DFT results

YZnAsS [R-3m] by DD-RSH-CAM => computed bandgap energy 1.09 eV
BiGaO3 [Pcca] by HSE06 => computed bandgap energy 3.11 eV
Au2 Ba1 Sn2 [I4/mmm], shear strain of +1.5% between the [110] and [001] directions by HSE06 => computed bandgap energy 0.00 eV
Hg5 Se3 Te2 [C2/m] by HSE06 => computed bandgap energy 0.00 eV
Si3 Sn1 [P3m1], (0001) in-plane biaxial strain of +1.5% by TASK => computed bandgap energy 0.57 eV
Ag1 Ca1 Pd1 [Imma], fixed CaPdCu cell by HSE06 => computed bandgap energy 0.00 eV
Ga1 Mg3 [I4/mmm] by PBEsol => computed bandgap energy 0.00 eV
Ti2Pb [Cmcm] by optB88-vdW => computed bandgap energy 0.00 eV